Li2BaAs2 (I4/mmm) by GGA-PBEsol → Voigt–Reuss–Hill shear modulus 35.51 GPa, E_Hill 83.03 GPa, C11 100.6 GPa, C12 19.58 GPa, C13 20.17 GPa, C33 63.38 GPa
ordered Mg0.25Zn0.75S0.25Se0.75 (11-20) (P3m1, #156), 9.9 Å film by HSEsol → electron affinity χ 3.41 eV
ordered Mg0.75Zn0.25Ga (100) (Immm, #71), 7.5 Å film by HSE → calculated energy gap 0.00 eV
rutile tin(IV) oxide, Na substitutional on Sn (Na_Sn), 25% Na by WC → net spin magnetisation per cell 2.998 μ_B, max. atomic spin moment m_s 0.452 μ_B